First-principles data

| Formula | Space group | Functional | Result |
|---|---|---|---|
| SrCuSn4 | P21/m, monoclinic | r2SCAN meta-GGA | mean Bader basin volume (Sr) 20.3 Å³; mean Bader basin volume (Cu) 16.3 Å³; mean Bader basin volume (Sn) 30.2 Å³ |
| ScV2O6 | Cm, monoclinic | r²SCAN+U | mean Bader basin volume (Sc) 8.9 Å³; mean Bader basin volume (V) 6.7 Å³; mean Bader basin volume (O) 13.1 Å³ |
| Au4Zn3 | R-3m, rhombohedral | r2SCAN meta-GGA | mean Bader basin volume (Au) 21.1 Å³; mean Bader basin volume (Zn) 11.1 Å³ |
| Sr2HgP2 | Cmc21, orthorhombic | r²SCAN+rVV10 | mean Bader basin volume (Sr) 19.8 Å³; mean Bader basin volume (Hg) 25.8 Å³; mean Bader basin volume (P) 33.7 Å³ |
| La3Y2Sb3 | P63/mcm, hexagonal | r²SCAN+rVV10 | mean Bader basin volume (La) 28.0 Å³; mean Bader basin volume (Y) 19.3 Å³; mean Bader basin volume (Sb) 39.6 Å³ |
| BaAcBiO4 | Imma, orthorhombic | r2SCAN meta-GGA | mean Bader basin volume (Ba) 30.3 Å³; mean Bader basin volume (Bi) 19.4 Å³; mean Bader basin volume (Ac) 22.9 Å³; mean Bader basin volume (O) 18.3 Å³ |
| KSn2Cl5 | I4/mcm, tetragonal | r²SCAN+rVV10 | mean Bader basin volume (K) 21.0 Å³; mean Bader basin volume (Sn) 21.5 Å³; mean Bader basin volume (Cl) 30.2 Å³ |
| C12H12N6O8 | P21/c, monoclinic | r²SCAN+rVV10 | mean Bader basin volume (C) 7.1 Å³; mean Bader basin volume (H) 4.4 Å³; mean Bader basin volume (O) 17.1 Å³; mean Bader basin volume (N) 12.2 Å³ |
| CrSnF5 | Immm, orthorhombic | r²SCAN+U | mean Bader basin volume (Cr) 7.6 Å³; mean Bader basin volume (Sn) 20.2 Å³; mean Bader basin volume (F) 16.2 Å³ |
| C7H17CoF3N5O6S | P21 | r²SCAN+rVV10 | mean Bader basin volume (F) 15.0 Å³ |
| CdAl3(BO3)4 | R32, rhombohedral | r2SCAN meta-GGA | mean Bader basin volume (Cd) 13.8 Å³; mean Bader basin volume (Al) 3.2 Å³; mean Bader basin volume (B) 1.4 Å³; mean Bader basin volume (O) 12.6 Å³ |
| NbAt2Cl2 | Immm, orthorhombic | r²SCAN+rVV10 | mean Bader basin volume (Nb) 14.5 Å³; mean Bader basin volume (At) 41.6 Å³; mean Bader basin volume (Cl) 29.2 Å³ |